formula & space group & functional & remark & theoretical Eg [eV] \\
\hline
Rb₃PbF₇ & Cm, no. 8 & HSE06 & - & 4.95 \\
C₁₀H₂₀N₄O₄S & P1̄, no. 2 & HSE06 & - & 4.54 \\
RbNaRhCl₆ & P312, no. 149 & HSE06 & - & 1.35 \\
Sm₂Hf₂O₅S₂ & I4/mmm, no. 139 & HSE06 & 4f levels left out & 3.41 \\